Computed values

| crystal | case | method | remark | result |
|---|---|---|---|---|
| β-Si$_3$N$_4$(0001) with surface densities of 6.0 nm⁻² for NH$_2$ and 6.0 nm⁻² for NH | band of the symmetric Si-N stretch of N bonded to Hf and two Si (one mode per cell) at the reacting site before the step N-H* + N-Hf(NH2)3* → (N)2Hf(NH2)2* + NH3 (earlier: HfCl4 binds at N-H and loses Cl as HCl, then NH3 replaces the grafted group's Cl with NH2, releasing HCl (three times)), 1.5 nm² per periodic cell | r2SCAN+rVV10 | - | average bond length for the stretching mode 1.694 Å; Cartesian IFC between the bonded atoms in the bond direction 20.9 eV/Å²; relative weight of the specified vibration in the band 24 % |
| amorphous SiO$_2$ surface with 4.1 OH groups per nm² | band of the Si-O stretch of O bonded to Ru and Si (the higher in wavenumber of 2 such; one mode per cell) at the reacting site after the step O-H* + O-Ru(EtCp)* → (O)2Ru* + EtCpH (earlier: Ru(EtCp)(dmpd) binds at O-H and loses dmpd as Hdmpd; dmpd = 2,4-dimethylpentadienyl), 1.5 nm² per periodic cell | r2SCAN+rVV10 | one small patch, and a learned potential made the glass; the product may have lower forms | average bond length for the stretching mode 1.601 Å; Cartesian IFC between the bonded atoms in the bond direction 28.5 eV/Å²; relative weight of the specified vibration in the band 70 % |
| pristine m-HfO$_2$(-111) surface | band of the Hf-F stretch of F bonded to Hf and Mo (mixed with the symmetric Mo-F stretch of F bonded to Hf and Mo; the highest in wavenumber of 3 such; one mode per cell) at the reacting site after the step MoF6 → MoF5* + F*, 1.3 nm² per periodic cell | rev-vdW-DF2 | other bonds also changed, which the equation doesn't show; the product may have lower forms | average bond length for the stretching mode 2.129 Å |
| clean Ir(111) | band of the antisymmetric C-H stretch of CH3 bonded to N (2 modes per cell) at the reacting site before the step NMe2* + H* → HNMe2 (earlier: HNMe2 dissociates at a bond to H), 1.0 nm² per periodic cell | r2SCAN+rVV10 | - | average bond length for the stretching mode 1.096 Å; Cartesian IFC between the bonded atoms in the bond direction 29.1 eV/Å² |
| amorphous InGaZnO4 with 6.9 OH per nm² | band of the Ga-O stretch of OH bonded to Ga and In (one mode per cell) at the reacting site before the step O-GaMe2* + H2O → O-GaMe(OH)* + CH4 (earlier: GaMe3 binds at O-H and loses Me as CH4), 1.2 nm² cell | rev-vdW-DF2 | one small patch, and a learned potential made the glass | average bond length for the stretching mode 1.904 Å |
| OH-functionalized Si(111) surface with one group bonded to each top-layer Si | band of the Si-O stretch of OH bonded to Si (4 modes per cell) at the reacting site after the step O-H* + SiMe3(NMe2) → O-SiMe3* + HNMe2, 1.2 nm² per periodic cell | PBEsol | an idealized termination; the product may have lower forms | average bond length for the stretching mode 1.684 Å |
| hydroxyl-terminated α-Al$_2$O$_3$(0001) (15.3 μ-OH/nm²) | band of the Al-O stretch of OH bonded to two Al (mixed with the symmetric Mo-F stretch of F bonded to Mo; 3 modes per cell) at the reacting site after the step O-H* + MoF6 → O-MoF5* + HF, 1.4 nm² per periodic cell | r2SCAN+rVV10 | the product may have lower forms | average bond length for the stretching mode 1.801 Å; Cartesian IFC between the bonded atoms in the bond direction 12.0 eV/Å² |